(100) LiF surface, ligand transfer F* + HI → I* + HF, which hands I to a top Li atom (originally bonded to 5 F), 1.18 nm² cell by HSE06-D3(BJ)//r2SCAN+rVV10 (remark: not checked against measurements) → energy of adsorption before the reaction step (negative if bound) -0.38 eV
dimerized Ge(100)-(2×1) with one terminal Ge-Br bond per dimer atom, etch step (*Ge)2GeBr2 + HCl(g) → (*Ge)GeBr2Cl + *GeH (HCl breaking the Ge-Ge back bond; once the site has reacted with 1 Br2), 1.28 nm² cell by HSE06-D3(BJ)//r2SCAN+rVV10 (remark: not checked against measurements; includes the strain of a crowded layer; one ligand starts as a bridge to another atom) → energy change on adsorption of the intact reactant (negative if bound) -0.21 eV
α-cristobalite SiO2(101) with a single-silanol density of 4.9 nm⁻², reaction Zr-O-H* + ZrCl4 → Zr-O-ZrCl3* + HCl (next cycle's ligand exchange; following O-H* + ZrCl4 → O-ZrCl3* + HCl and then O-ZrCl3* + H2O → O-ZrCl2(OH)* + HCl and then O-ZrCl2(OH)* + H2O → O-ZrCl(OH)2* + HCl and then O-ZrCl(OH)2* + H2O → O-Zr(OH)3* + HCl; the grafted Zr is bonded to one O and one OH of the surface), 1.63 nm² cell by HSE06-D3(BJ)//r2SCAN+rVV10 (remark: not checked against measurements) → energy change on reactant adsorption (adsorbed minus separated) -1.94 eV, overall reaction energy ΔE (isolated reactants → isolated products) -0.54 eV, reaction energy from separated reactants to separated products at the most favorable site found -0.83 eV, reaction energy ΔE from non-interacting reactants to adsorbed products, desorption not included -0.87 eV, gaseous product desorption energy 0.33 eV
bare AlAs(110), reaction H2S(g) → SH* + H* (dissociative adsorption; SH goes to the Al atom and H to the As atom) at two bonded surface atoms (bare Al and bare As), 1.36 nm² cell by r2SCAN+rVV10 (remark: not checked against measurements) → energy change on reactant adsorption (adsorbed minus separated) -1.10 eV, final-state energy referenced to the separated reactants -1.29 eV
fluorinated bixbyite In2O3(111), with 3.4 F per nm², ligand transfer F* + Sn(acac)2 → acac* + SnF(acac), which hands acac to a top In atom (originally bonded to 3 O and 3 F), 1.78 nm² cell by rev-vdW-DF2//r2SCAN+rVV10 (remark: not checked against measurements; the reagent may bind far more strongly at the surface's O) → energy of adsorption before the reaction step (negative if bound) -1.09 eV
β-Si3N4(0001) (NH2: 6.0 nm⁻², NH: 6.0 nm⁻²), etch step (*N)ZrF3 + HF(g) → *NH + ZrF4(g) (HF breaking the last Zr-N back bond; once the site has reacted with 2 HF; Zr in place of the reacting Si atom; the site also has a dative bond to *NH2), 1.50 nm² cell by rev-vdW-DF2//r2SCAN+rVV10 (remark: not checked against measurements) → energy change on adsorption of the intact reactant (negative if bound) -0.85 eV
hydroxylated bixbyite Y2O3(111), with 3.1 bridging OH per nm², reaction O-Y(C5H5)2* + H2O → O-Y(C5H5)(OH)* + CpH (co-reactant's ligand exchange; following O-H* + YCp3 → O-Y(C5H5)2* + CpH; the grafted Y is bonded to one O and one OH of the surface), 1.94 nm² cell by ωB97M-V//r2SCAN+rVV10 (remark: not checked against measurements) → energy of adsorption before reaction, with negative values for bound states -1.05 eV, reaction energy ΔE, separated reactants → separated products 0.24 eV, reaction energy at the most stable site found, from separated reactants to separated products -0.22 eV, product-complex energy relative to the separated reactants (products adsorbed, not yet desorbed) -0.36 eV, product desorption energy 0.60 eV
H-covered GaP(001)-2×2, reaction GaCl3(g) + H* → GaCl2* + HCl(g) (exchange with a surface group; the molecule's Cl atom bonds to the surface group's H atom, and the rest of the molecule stays on the surface) at a surface P atom, one H on each dimer, 1.18 nm² cell by r2SCAN+rVV10 (remark: not checked against measurements) → energy change on reactant adsorption (adsorbed minus separated) -1.79 eV, overall reaction energy ΔE (isolated reactants → isolated products) 0.37 eV, reaction energy ΔE from non-interacting reactants to adsorbed products, desorption not included -0.08 eV, gaseous product desorption energy 0.46 eV
otherwise clean InSb(110) surface, reaction AsH2C(CH3)3(g) + CH3* → AsHC(CH3)3* + CH4(g) (exchange with a surface group; the molecule's H atom bonds to the surface group's C atom, and the rest of the molecule stays on the surface) at a surface In atom, a neighbouring Sb bears H, 1.80 nm² cell by HSE06-D3(BJ)//r2SCAN+rVV10 (remark: not checked against measurements) → energy of adsorption before reaction, with negative values for bound states -1.18 eV, reaction energy ΔE, separated reactants → separated products -1.17 eV, product-complex energy relative to the separated reactants (products adsorbed, not yet desorbed) -1.45 eV, product desorption energy 0.28 eV
H-covered Ge(001)-2×1, reaction SiH3CH3(g) + H* → SiH2CH3* + H2(g) (exchange with a surface group; the two bonds swap partners) at a surface Sn atom next to Ge, 2.56 nm² cell by HSE06-D3(BJ)//r2SCAN+rVV10 (remark: not checked against measurements) → energy of adsorption before reaction, with negative values for bound states -0.36 eV, reaction energy ΔE, separated reactants → separated products -0.51 eV, product-complex energy relative to the separated reactants (products adsorbed, not yet desorbed) -0.54 eV, product desorption energy 0.03 eV
amorphous Si2N2O with 1.7 NH2, 3.4 OH and 3.4 NH per nm², etch step (*NH)2(*O)SiF + HF(g) → (*NH)(*O)SiF2 + *NH2 (HF breaking the Si-N back bond, with a neighbouring group of the surface as the proton's relay), at a site where one Si atom starts bonded to F at 1.59, O at 1.64, N at 1.69, N at 1.71 Å, 1.18 nm² cell by rev-vdW-DF2//r2SCAN+rVV10 (remark: not checked against measurements; one patch of a glass that a learned potential made; one site of one small amorphous model; the surface is metastable, as it has a lower form) → energy of adsorption before the reaction step (negative if bound) -0.91 eV
bare Ni(111), etch step CF4(g) → CF3 (on 1 Ni) + F (on 3 Ni) (CF4 breaking its C-F bond), 0.83 nm² cell by rev-vdW-DF2//r2SCAN+rVV10 (remark: not checked against measurements) → energy of adsorption before the reaction step (negative if bound) -0.13 eV, energy of reaction, separated reactants to product -0.23 eV
wurtzite-structured ZnO(10-10) with no adsorbates, reaction ZnEt2 → ZnEt* + Et* (dissociative adsorption), 1.34 nm² cell by HSE06-D3(BJ)//r2SCAN+rVV10 (remark: not checked against measurements) → energy of adsorption before reaction, with negative values for bound states -1.80 eV, product energy referenced to the separated reactants -1.70 eV, reaction energy relative to the separated reactants, product at the best site found -1.73 eV
hydroxylated m-HfO2(-111) (2.3 terminal OH nm⁻², 2.3 bridging OH nm⁻²), reaction OH* + N2H4 → NHNH2* + H2O (surface group's replacement), 1.31 nm² cell by r2SCAN+rVV10 (remark: not checked against measurements) → energy change on reactant adsorption (adsorbed minus separated) -1.78 eV, overall reaction energy ΔE (isolated reactants → isolated products) -0.23 eV, reaction energy ΔE from non-interacting reactants to adsorbed products, desorption not included -0.97 eV, gaseous product desorption energy 0.74 eV
alpha-AlF3 (01-12), 6-fold coordinated site, ligand transfer F* + Al(C2H5)3 → C2H5* + AlF(C2H5)2, which hands C2H5 to a top Al atom (originally bonded to 6 F), 1.92 nm² cell by RPBE//r2SCAN+rVV10 (remark: not checked against measurements) → energy of adsorption before the reaction step (negative if bound) -0.06 eV, final-state energy before desorption, relative to the separated reactants 0.56 eV, ΔE_rxn (separated reactants → separated products, lowest-energy surface configuration found) 0.03 eV
bare rutile SnO2(110), ligand transfer O* + BBr3 → O-BBr2* + Br*, which hands Br to a top Sn atom (originally bonded to 5 O), 1.29 nm² cell by r2SCAN+rVV10 (remark: not checked against measurements; sensitive to the slab's thickness) → energy of adsorption before the reaction step (negative if bound) -1.19 eV, energy of reaction, separated reactants to product -3.37 eV